Computed values

Formula, Space group, Functional, Result
Sn2Ga2Ca3SiO12, No. 142, HSE, formation energy -2.5 eV atom⁻¹
AuNiSb2, No. 164, r²SCAN, shear modulus 28 GPa; modulus of elasticity 77 GPa